Simulation summary

| Formula | Symmetry | System | Theory | Remark | Result | experimental value |
|---|---|---|---|---|---|---|
| CdZnSSe | Pmm2 | - | PBE | doubtful | static k value 10.8 | - |
| Cr₃MoO₁₂ | I4mm | - | PET-OMat-S (machine-learned potential) | - | volume 15.3 Å3/atom | - |
| HZO | P4/mmm | - | PBE | - | calculated smallest direct gap 3.482 eV | - |
| In₂PAs | P3m1 | - | PET-OMAD-S (machine-learned potential) | - | volume 26.8 Å3/atom | - |
| BaTaO₃ | Pm3̄m | biaxially strained by -1% in the (111) plane | r²SCAN+rVV10 | - | density of states N(E) averaged over approximately EF ± 0.2 eV 0.226 states/eV per atom; elastic strain energy 2.934 meV/atom; mean in-plane stress (negative in compression) -3.203 GPa | - |
| PtCo₃SiS₂ | R3̄m | P = 10 GPa | RPBE | - | density of states N(E) averaged over approximately EF ± 0.2 eV 0.851 states/eV per atom; spin polarization ratio near the Fermi energy 13.84 %; max. atomic spin moment ms 0.506 μB | - |
| Hf₂GeSiTe₂ | P4̄m2 | biaxially strained by +2% in the (001) plane | PBEsol | doubtful | length of lattice vector c 8.544 Å; ρ_calc 9.722 g/cm^3; perpendicular strain ε⊥ along the (001) normal -7.044 % | - |
| 6H-zinc selenide | - | - | PBE | - | harmonic mean of the directional hole effective masses 0.231 m₀ | ZnSe (F-43m): hole mass 0.6 m_e (density-of-states) |